Computed values

Au3Ga (Cmce) by r2SCAN => hyperbolic bandwidth 0.00 eV, CIE 1976 a,b chroma 5, CIELAB L* 87, colour coordinate a* 1, CIE b* 5, minimum plasma energy over polarizations 6.10 eV
Sc6CrS8 (I4/mmm, no. 139) by r2SCAN => hyperbolic bandwidth 0.00 eV, CIE 1976 a,b chroma 30, CIELAB L* 41, colour coordinate a* 30, CIE b* -5, minimum plasma energy over polarizations 4.45 eV
antiperovskite Ba3SnO by r²SCAN+rVV10 => hyperbolic bandwidth 0.00 eV, CIE 1976 a,b chroma 8, CIELAB L* 69, colour coordinate a* -2, CIE b* 8, flat-surface absorptance averaged over the solar spectrum 62 %
Ca4Ti2Ta3N9 (P-3m1, no. 164) by r2SCAN => hyperbolic bandwidth 0.08 eV, CIE 1976 a,b chroma 5, CIELAB L* 54, colour coordinate a* -3, CIE b* -5, minimum plasma energy over polarizations 2.86 eV
Sc2NbRu3 (Cmmm, no. 65) by r2SCAN => hyperbolic bandwidth 0.00 eV, CIE 1976 a,b chroma 2, CIELAB L* 79, colour coordinate a* 1, CIE b* 1, minimum plasma energy over polarizations 4.69 eV
BaY4Ga2Te4 (P63/mmc, no. 194) by r2SCAN => hyperbolic bandwidth 0.00 eV, CIE 1976 a,b chroma 4, CIELAB L* 61, colour coordinate a* 2, CIE b* 4, minimum plasma energy over polarizations 1.89 eV
SrNd3Te4 (P63mc, no. 186) by r2SCAN => hyperbolic bandwidth 0.08 eV, CIE 1976 a,b chroma 20, CIELAB L* 46, colour coordinate a* 19, CIE b* -1, minimum plasma energy over polarizations 1.73 eV
PrPd2In (Fm-3m, no. 225) by r²SCAN+rVV10 => hyperbolic bandwidth 0.00 eV, CIE 1976 a,b chroma 16, CIELAB L* 67, colour coordinate a* 13, CIE b* 10, minimum plasma energy over polarizations 5.34 eV
HgIn (I41md, no. 109) by r2SCAN => hyperbolic bandwidth 0.00 eV, CIE 1976 a,b chroma 1, CIELAB L* 92, colour coordinate a* 0.00, CIE b* 1, minimum plasma energy over polarizations 7.20 eV
Th2Te5 (C2/m, no. 12) by r²SCAN+D4 => hyperbolic bandwidth 0.84 eV, CIE 1976 a,b chroma 10, CIELAB L* 63, colour coordinate a* 4, CIE b* -9, minimum plasma energy over polarizations 0.31 eV
Sc2Ta2C3N (R-3m) by r2SCAN => hyperbolic bandwidth 0.00 eV, CIE 1976 a,b chroma 7, CIELAB L* 64, colour coordinate a* -5, CIE b* -5, minimum plasma energy over polarizations 3.03 eV
Ta6Zn7 (R-3m, no. 166) by r2SCAN => hyperbolic bandwidth 0.00 eV, CIE 1976 a,b chroma 4, CIELAB L* 78, colour coordinate a* 1, CIE b* 4, minimum plasma energy over polarizations 2.15 eV
NaLi3Cu2Sn2 (P3m1, no. 156) by r2SCAN => hyperbolic bandwidth 0.64 eV, CIE 1976 a,b chroma 3, CIELAB L* 74, colour coordinate a* -3, CIE b* 0.0, minimum plasma energy over polarizations 1.64 eV
HgSnS (P21/m, no. 11) by r2SCAN => hyperbolic bandwidth 0.00 eV, CIE 1976 a,b chroma 3, CIELAB L* 74, colour coordinate a* 0.00, CIE b* 3, flat-surface absorptance averaged over the solar spectrum 57 %
In3Ga4 (Pbcm, no. 57) by r2SCAN => hyperbolic bandwidth 0.00 eV, CIE 1976 a,b chroma 0.0, CIELAB L* 95, colour coordinate a* 0.00, CIE b* 0.0, minimum plasma energy over polarizations 5.75 eV
Ba5C24F8 (P3, no. 143) by r2SCAN => hyperbolic bandwidth 0.48 eV, CIE 1976 a,b chroma 7, CIELAB L* 38, colour coordinate a* 1, CIE b* -7, minimum plasma energy over polarizations 0.00 eV